First-principles data

gaseous NbI3, name: niobium triiodide by r2SCAN-D4//ωB97X-D3(BJ) (remark: not checked against measurements; probably a little low, as the bonds to iodine come out too short) → vertical electron affinity 2.13 eV, anion vertical electron detachment energy (VEDE) 2.53 eV
gaseous CoOI2, name: diiodooxocobalt by CCSD(T)//ωB97X-D3(BJ) (remark: not checked against measurements; a ground state's spin is unsure; not a one-electron transition, so may not be a spectrum's first strong band; probably a little low, as the bonds to iodine come out too short) → vertical electron affinity 3.63 eV
gaseous ReI5, name: rhenium pentaiodide by B2GP-PLYP-D3(BJ)//ωB97X-D3(BJ) (remark: not checked against measurements; probably a little low, as the bonds to iodine come out too short) → vertical electron affinity 2.88 eV
gaseous SnHI2, name: hydridodiiodotin by ωB97M-V//ωB97X-D3(BJ) (remark: not checked against measurements; probably a little low, as the bonds to iodine come out too short) → vertical electron affinity 2.56 eV, anion vertical electron detachment energy (VEDE) 3.65 eV
gaseous B2Cl4, name: diboron tetrachloride by r2SCAN-D4//ωB97X-D3(BJ) (remark: not checked against measurements) → vertical electron affinity 0.45 eV, anion vertical electron detachment energy (VEDE) 2.37 eV
gaseous InMeI2, name: diiodo(methyl)indium by B2GP-PLYP-D3(BJ)//ωB97X-D3(BJ) (remark: not checked against measurements; probably a little low, as the bonds to iodine come out too short) → vertical electron affinity 0.31 eV, anion vertical electron detachment energy (VEDE) 2.49 eV
gaseous NiF(dmamp), name: (1-dimethylamino-2-methyl-2-propoxo)fluoronickel by PBE0-D3(BJ)//ωB97X-D3(BJ) (remark: not checked against measurements; the double hybrid and the other functionals disagree) → vertical electron affinity 0.39 eV
gaseous Nb(NH2), name: amidoniobium by B2GP-PLYP-D3(BJ)//ωB97X-D3(BJ) (remark: not checked against measurements; spin-contaminated) → vertical electron affinity 0.49 eV, EA (adiabatic) 0.51 eV, anion vertical electron detachment energy (VEDE) 0.52 eV
gaseous B(CF3)Cl2, name: dichloro(trifluoromethyl)borane by r2SCAN-D4//ωB97X-D3(BJ) (remark: not checked against measurements) → vertical electron affinity 0.63 eV, EA (adiabatic) 1.24 eV, anion vertical electron detachment energy (VEDE) 2.13 eV
gaseous SnF2I, name: difluoroiodotin by PBE0-D3(BJ)//ωB97X-D3(BJ) (remark: not checked against measurements; probably a little low, as the bonds to iodine come out too short) → vertical electron affinity 3.26 eV, anion vertical electron detachment energy (VEDE) 4.15 eV
gaseous Ni(N2), name: (dinitrogen)nickel by B2GP-PLYP-D3(BJ)//ωB97X-D3(BJ) (remark: not checked against measurements; the double hybrid and the other functionals disagree) → vertical electron affinity -0.75 eV, adiabatic electron affinity for forming the anion as weakly bound fragments -0.45 eV
gaseous MnCl(CO)4, name: tetracarbonylchloromanganese by ωB97M-V//ωB97X-D3(BJ) (remark: not checked against measurements) → vertical electron affinity 1.78 eV, EA (adiabatic) 2.09 eV, anion vertical electron detachment energy (VEDE) 2.42 eV
gaseous AsI, name: arsenic monoiodide by PBE0-D3(BJ)//ωB97X-D3(BJ) (remark: not checked against measurements; probably a little low, as the bonds to iodine come out too short) → vertical electron affinity 1.34 eV, anion vertical electron detachment energy (VEDE) 1.49 eV
gaseous CoF(CO), name: carbonylfluorocobalt by r2SCAN-D4//ωB97X-D3(BJ) (remark: not checked against measurements; the double hybrid and the other functionals disagree) → vertical electron affinity 1.50 eV, anion vertical electron detachment energy (VEDE) 1.90 eV
gaseous Cr(CO)2, name: dicarbonylchromium by ωB97M-V//ωB97X-D3(BJ) (remark: not checked against measurements; spin-contaminated; lacks the spin-orbit correction) → vertical electron affinity 0.66 eV
gaseous InClI2, name: chlorodiiodoindium by CCSD(T)//ωB97X-D3(BJ) (remark: not checked against measurements; probably a little low, as the bonds to iodine come out too short) → vertical electron affinity 1.15 eV, anion vertical electron detachment energy (VEDE) 3.16 eV
gaseous Mn(EtCp)2, name: bis(ethylcyclopentadienyl)manganese by r2SCAN-D4//ωB97X-D3(BJ) (remark: not checked against measurements; a ground state's spin is unsure) → vertical electron affinity 0.42 eV
gaseous CrI3, name: chromium triiodide by CCSD(T)//ωB97X-D3(BJ) (remark: not checked against measurements; probably a little low, as the bonds to iodine come out too short) → vertical electron affinity 3.48 eV, anion vertical electron detachment energy (VEDE) 4.23 eV
gaseous SiS2, name: silicon disulfide by PBE0-D3(BJ)//ωB97X-D3(BJ) (remark: not checked against measurements) → vertical electron affinity 0.70 eV, EA (adiabatic) 1.90 eV, anion vertical electron detachment energy (VEDE) 2.76 eV
gaseous MoCl2I, name: dichloroiodomolybdenum by CCSD(T)//ωB97X-D3(BJ) (remark: not checked against measurements; probably a little low, as the bonds to iodine come out too short) → vertical electron affinity 2.01 eV, anion vertical electron detachment energy (VEDE) 3.11 eV
gaseous RhI(CO)3, name: tricarbonyliodorhodium by ωB97M-V//ωB97X-D3(BJ) (remark: not checked against measurements; probably a little low, as the bonds to iodine come out too short) → vertical electron affinity 1.13 eV, anion vertical electron detachment energy (VEDE) 2.53 eV
gaseous RuI2(CO)3, name: tricarbonyldiiodoruthenium by r2SCAN-D4//ωB97X-D3(BJ) (remark: not checked against measurements; probably a little low, as the bonds to iodine come out too short) → vertical electron affinity 2.53 eV, anion vertical electron detachment energy (VEDE) 3.07 eV
gaseous PdBr, name: palladium monobromide by r2SCAN-D4//ωB97X-D3(BJ) (remark: not checked against measurements) → vertical electron affinity 2.11 eV, EA (adiabatic) 2.11 eV, anion vertical electron detachment energy (VEDE) 2.14 eV
gaseous SnI2, name: tin diiodide by B2GP-PLYP-D3(BJ)//ωB97X-D3(BJ) (remark: not checked against measurements; probably a little low, as the bonds to iodine come out too short) → vertical electron affinity 1.56 eV, anion vertical electron detachment energy (VEDE) 1.84 eV
gaseous PhCHO, name: benzaldehyde by r2SCAN-D4//ωB97X-D3(BJ) (remark: not checked against measurements) → vertical electron affinity 0.32 eV, anion vertical electron detachment energy (VEDE) 0.74 eV
gaseous WO2I, name: iododioxotungsten by ωB97M-V//ωB97X-D3(BJ) (remark: not checked against measurements; probably a little low, as the bonds to iodine come out too short) → vertical electron affinity 2.45 eV
gaseous GeHI, name: iodogermylene by ωB97M-V//ωB97X-D3(BJ) (remark: not checked against measurements; probably a little low, as the bonds to iodine come out too short) → vertical electron affinity 1.32 eV, anion vertical electron detachment energy (VEDE) 1.59 eV
gaseous IrO2F, name: fluorodioxoiridium by B2GP-PLYP-D3(BJ)//ωB97X-D3(BJ) (remark: not checked against measurements) → vertical electron affinity 1.89 eV, EA (adiabatic) 2.35 eV, anion vertical electron detachment energy (VEDE) 3.33 eV
gaseous CuCl(OH), name: chloro(hydroxo)copper by PBE0-D3(BJ)//ωB97X-D3(BJ) (remark: not checked against measurements; the double hybrid and the other functionals disagree) → vertical electron affinity 3.04 eV, EA (adiabatic) 3.12 eV, anion vertical electron detachment energy (VEDE) 3.31 eV
gaseous Ni(MeCp)H, name: hydrido(methylcyclopentadienyl)nickel by B2GP-PLYP-D3(BJ)//ωB97X-D3(BJ) (remark: not checked against measurements; the double hybrid and the other functionals disagree) → vertical electron affinity 1.64 eV, EA (adiabatic) 1.83 eV
gaseous CuF2, name: copper difluoride by ωB97M-V//ωB97X-D3(BJ) (remark: not checked against measurements) → vertical electron affinity 3.25 eV, EA (adiabatic) 3.34 eV, anion vertical electron detachment energy (VEDE) 3.54 eV
gaseous Fe(CO)3(N2), name: tricarbonyl(dinitrogen)iron by ωB97M-V//ωB97X-D3(BJ) (remark: not checked against measurements; spin-contaminated) → vertical electron affinity 1.06 eV